Compound; Symmetry; Method; Remark; Result
Cl4 Co1 Cs2 F2; I4/mmm; GGA-PBEsol; doubtful: the cell and its end members may not have kept one structure; formation energy referenced to the Fm-3m phases of Cs2CoF6 and Cs2CoCl6 24.20 meV atom⁻¹
Cl5 Co1 Cs2 F1; I4mm; GGA-PBEsol; -; "formation energy referenced to the Fm-3m phases of Cs2CoF6 and Cs2CoCl6 15.12 meV atom⁻¹; Poisson's ratio (Voigt–Reuss–Hill average) 0.281; longitudinal sound velocity vl (polycrystalline) 2.350 km/s; vt (polycrystal) 1.297 km/s; Debye characteristic temperature from elastic data 142.6 K"